| compound | symmetry | case | functional | calculated E_g [eV] |
|---|---|---|---|---|
| intermetallic Y2ZnAl | No. 123 | - | HSE06 | 0.0 |
| BaSrLa2N2O2 | No. 160 | superlattice period 2 + 2 | HSE06 | 2.0 |
| Hf2TeSe | No. 26 | - | optB86b-vdW | 0.0 |
| Ta2Zr2In2AlGa | No. 99 | superlattice period 3 + 3 | HSE06 | 0.0 |